DFT results

Task: estimate the r2SCAN with semicore states result for a Ga atom (bonded to 4 O at 1.82 to 1.95 Å) in amorphous gallium-zinc oxide (5:1 Ga:Zn) (defect-free, quenched sample 3) (remark: such values missed their lab check; a learned potential made the glass).
Answer: ⁷¹Ga C_Q 25.6 MHz

Task: estimate the LAK on r2SCAN geometries result for a Ga atom (bonded to 5 O; 3.88 Å from the defect) at interstitial H (charge -1; as H on metal; nearest metals Ga at 1.7 Å, Zn at 1.8 Å, Ga at 2.8 Å, Ga at 3.0 Å and Ga at 3.1 Å) in In-Ga-Zn oxide (amorphous, 1:4:1 metal atomic ratio) (remark: such values missed their lab check; a learned potential made the glass; usually not the lowest form at this charge).
Answer: ⁷¹Ga C_Q -18.0 MHz

Task: estimate the HSE06 on r2SCAN geometries result for a Ga atom (bonded to 4 O; 3.42 Å from the defect) at an O vacancy holding one H (charge +1; as H on metal; the missing O was bonded to 3 Ga; nearest metals Ga at 1.9 Å, Ga at 2.2 Å, Ga at 2.5 Å, Ga at 3.4 Å and Ga at 3.4 Å) in amorphous In-Ga oxide (In:Ga = 1:5) (remark: such values missed their lab check; a learned potential made the glass; includes a lasting rearrangement of the glass).
Answer: ⁷¹Ga C_Q 23.4 MHz

Q: What does LAK on r2SCAN geometries give for a Ga atom (bonded to 5 O at 1.85 to 2.14 Å) in In-Ga-Zn oxide (amorphous, 2:3:1 metal atomic ratio) (defect-free, quenched sample 3) (remark: such values missed their lab check; a learned potential made the glass)?
A: The ⁷¹Ga C_Q is -14.6 MHz.

Q: What does HSE06 on r2SCAN geometries give for a Ga atom (neighbours O at 1.85, 1.87 and 1.91 Å; H at 1.55 Å; nearest metal Ga at 3.09 Å; 1.55 Å from the defect) at interstitial H (charge -1; as H on metal; nearest metals Ga at 1.6 Å, Ga at 2.5 Å, Zn at 2.7 Å, Ga at 2.8 Å and Zn at 3.0 Å) in amorphous gallium-zinc oxide (1:1 Ga:Zn) (remark: such values missed their lab check; a learned potential made the glass; usually not the lowest form at this charge; includes a lasting rearrangement of the glass)?
A: The ⁷¹Ga C_Q is -23.7 MHz and the EFG asymmetry parameter η is 0.27.

Task: estimate the HSE06 on r2SCAN geometries result for a Ga atom (bonded to 4 O; 3.86 Å from the defect) at interstitial H (charge -1; as a hydroxyl; nearest metals Zn at 2.3 Å, Ga at 2.4 Å, Zn at 2.9 Å, Ga at 2.9 Å and Ga at 3.1 Å) in amorphous Ga-Zn oxide (Ga:Zn = 2:1) (remark: such values missed their lab check; a learned potential made the glass; metals trap two of the electrons; includes a lasting rearrangement of the glass; the sign means little, as η is near 1).
Answer: ⁷¹Ga C_Q 15.6 MHz

Q: What does HSE06 on r2SCAN geometries give for a Ga atom (bonded to 4 O; 3.59 Å from the defect) at interstitial H (charge -1; as H on metal; nearest metals Ga at 1.7 Å, Ga at 1.8 Å, Ga at 2.6 Å, Ga at 2.9 Å and Ga at 3.2 Å) in amorphous Ga2O3 (remark: such values missed their lab check; a learned potential made the glass; usually not the lowest form at this charge)?
A: The ⁷¹Ga C_Q is -20.7 MHz.